Compound	Symmetry	System	Method	Remark	Result	experimental value
ScAg2Ga2	I4/mmm	on the lattice of YAg2Ga2	hybrid DFT (HSE06)	-	lowest Γ-point phonon frequency excluding acoustic modes (imaginary reported as negative) 58.60 1/cm	-
Pb5CdS6	C2/m	-	DFT (PBEsol)	-	enthalpy of formation -0.6 eV atom⁻¹	-
AlIrRhZn	F-43m, #216	(110) plane strained biaxially by -2.4%, remaining dimensions unchanged	hybrid DFT (HSE06)	-	lowest Γ-point phonon frequency excluding acoustic modes (imaginary reported as negative) 199.7 1/cm	-
AuLaPdTi2	I4mm, #107	-	DFT (r2SCAN)	-	density of states within about 0.2 eV of the Fermi energy 1.047 states/eV per atom	-
AsIn4P3	Pmm2, #25	-	PET-OMat-S (machine-learned potential)	without LO-TO splitting	highest-frequency Γ mode without LO–TO splitting 313 1/cm	-
AlGa3P2Sb2	Pm, #6	-	DFT-LDA	doubtful: the gap is so narrow that the bands may be inverted	effective mass of electrons 0.09 m_e	-
SSeZn2	P3m1, #156	pressurized to 2 GPa	DFT (PBEsol)	-	atomic volume 20 Å3/atom	-
Ta3Co2In3	P-62m	-	hybrid DFT (HSE06)	-	net magnetic moment μ 0.3 μ_B/atom	-
HgSnYb	P6_3mc, #186	(0001) plane strained biaxially by +2%, remaining dimensions unchanged	hybrid DFT (HSE06)	doubtful	density of states within about 0.2 eV of the Fermi energy 0.125 states/eV per atom	-
Ca2HfO6Sn	C2/m, #12	-	MACE-MPA-0 (machine-learned potential)	-	lowest Γ-point phonon frequency excluding acoustic modes (imaginary reported as negative) 53.68 1/cm	-
BiI6K2Li	R3, #146	-	WC	-	atomic volume 40 Å3/atom	-
AuCa2Pd	Fm-3m, #225	-	DFT (PBEsol)	-	calculated band-gap energy 0.0 eV	-
VNiSi	C2/m	-	r2SCAN+rVV10	-	atomic volume 12 Å3/atom	-
rock-salt OZn	-	biaxially strained by -0.75% in the (110) plane	DFT (r2SCAN)	-	strain energy Es 1.032 meV/atom; average in-plane normal stress (+ tensile, − compressive) -2.309 GPa	-
AgAl3Ti2	Cmmm, #65	-	DFT-LDA	-	density of states within about 0.2 eV of the Fermi energy 0.532 states/eV per atom	-
Ga2S4Zn	P-42m, #111	-	DFT-LDA	without LO-TO splitting	highest-frequency Γ mode without LO–TO splitting 357 1/cm	-
Hf2Nb3Pt	R-3m, #166	-	HSEsol	-	lowest Γ-point phonon frequency excluding acoustic modes (imaginary reported as negative) 95.16 1/cm	-
SnGeS4	P-42c	-	PET-OMat-S (machine-learned potential)	-	K0 22 GPa	-
PbSSeSn	C2/m, #12	-	DFT (r2SCAN)	-	average nearest-neighbor distance around S (CN = 6) 2.971 Å	-
AgKRbSb	Ama2, #40	-	vdW-DF-cx	-	alloy formation enthalpy from the Cmcm parent compounds Rb2AgSb and K2AgSb 4.981 meV/atom	-
Ag2HgS2Se2Si	Fmm2, #42	-	hybrid DFT (HSE06)	-	calculated minimum vertical band gap 1.349 eV; hole effective mass (harmonic mean over directions) 0.673 m_e	-
Pd3In	Pm-3m	+0.75% biaxial strain in the (111) plane	DFT (r2SCAN)	-	density of states within about 0.2 eV of the Fermi energy 0.737 states/eV per atom; average Fermi velocity 3.816 10⁵ m/s; strain energy Es 1.425 meV/atom; average in-plane normal stress (+ tensile, − compressive) 1.863 GPa	-
AuCu3-type Tl3Y	Pm-3m, #221	-	PET-OMAD-S (machine-learned potential)	-	K0 54 GPa	-
zinc-blende InP	F-43m	-	PET-OMAD-S (machine-learned potential)	-	hardness (Vickers, empirical estimate) 4.773 GPa; polycrystalline longitudinal sound velocity 4.709 km s⁻¹; vt (polycrystal) 2.576 km s⁻¹; Debye temperature from elastic wave velocities 290.9 K	microindentation hardness 540 kgf/mm², longitudinal speed of sound 5.16 km/s, transverse speed of sound 3.1 km/s (zincblende, 300 K), Debye temperature 420 K (cubic, 300 K)